Calculated properties

According to r2SCAN+rVV10//rev-vdW-DF2, the surface step CH3C(C)C(C)CH* + O* → CH2C(C)C(C)CH* + OH* on the (10-11) face of ruthenium (remark: the same calculation in rev-vdW-DF2 missed its lab check; the barrier may be too low, as DFT didn't follow the whole path) has an activation barrier from reactants adsorbed at infinite separation of 1.34 eV. At the r2SCAN+rVV10//rev-vdW-DF2 level, the reaction Mo((CH3)3CN)2Cl2* + Al* → Mo((CH3)3CN)2Cl* + AlCl* on Mo(110) (remark: the same calculation in rev-vdW-DF2 missed its lab check; the barrier may be far too high, as the path may not begin at the reactant's lowest pose; an earlier saddle may be higher) shows an activation barrier from reactants adsorbed at infinite separation of 0.58 eV.